Computed values

a-In–Sn–Te–Se (11 at.% In, 7 at.% Sn, 30 at.% Te and 52 at.% Se) / r2SCAN+rVV10 (remark: a learned potential made the glass; this method failed its lab check; its conductivities tend to be low) / Allen–Feldman κ at 600 K 0.152 W m-1 K-1